Task: estimate the r2SCAN+rVV10 result for KPtBi in Cmcm.
Answer: atomic volume 30 Å³ per atom

Task: estimate the r2SCAN+rVV10 result for InTa3Si6N12 in No. 189.
Answer: ρ 6.06 g/cm³, energy above the convex hull of competing phases 132 meV atom⁻¹, cohesive energy per atom 6.34 eV atom⁻¹ and density of states at the Fermi level 0.17 per eV per atom

Q: What does r2SCAN give for SnGe2Si in No. 160?
A: The formation energy per atom is 0.1 eV atom⁻¹.

Q: What does r2SCAN give for Ru3Zn2Si2 in No. 139?
A: The elastic shear modulus is 98 GPa and the Young modulus is 253 GPa.

Q: What does r2SCAN give for a (109) slab of Mn2Fe3Co4Pd9 in No. 123?
A: The work function Φ is 4.9 eV.

Q: What does r2SCAN give for Ni5Ga4As2 in Immm?
A: The formation energy per atom is -0.2 eV atom⁻¹.

Q: What does r2SCAN give for CeTh7O16 in Fmmm?
A: The electronic dielectric constant is 4.83, the wavenumber of the lowest optical phonon at the Γ point is 96 1/cm and the highest phonon frequency at Γ with the non-analytical term correction is 593 1/cm.

Task: estimate the r2SCAN+rVV10 result for trigonal K2GeF6.
Answer: EST (electron) 1.47 eV, energy of the self-trapped electron level below the conduction band edge 3.98 eV and electron hopping activation energy Ea 1.00 eV

Task: estimate the G₀W₀@r2SCAN result for CsY3F10 in No. 225.
Answer: calculated G₀W₀ gap 11.40 eV

Q: What does r2SCAN give for a (111) slab of L12 LaPb3 in No. 221?
A: The surface energy per unit area is 0.5 J/m^2.

Q: What does r2SCAN give for Hf6IrGa2 in No. 140?
A: The atomic volume is 19 Å³ per atom.

Q: What does r2SCAN give for Ge5Te2S8 in P-4?
A: The elastic shear modulus is 5 GPa and the Young modulus is 12 GPa.

Task: estimate the r2SCAN result for RbKCu2Te2 in No. 10.
Answer: total magnetic moment per atom 0.0 μB/atom

Q: What does r2SCAN give for LiMg2Pd2 in No. 139?
A: The elastic shear modulus is 32 GPa and the Young modulus is 84 GPa.

Q: What does PBEsol give for the (001) surface of Mg5Ta4O15 in P1?
A: The surface energy per unit area is 0.9 J/m^2.

Q: What does r2SCAN give for La3SnN in P63/mmc?
A: The ρ is 6.80 g/cm³, the energy above the convex hull of competing phases is 12 meV atom⁻¹, the cohesive energy per atom is 5.10 eV atom⁻¹ and the density of states at the Fermi level is 0.63 per eV per atom.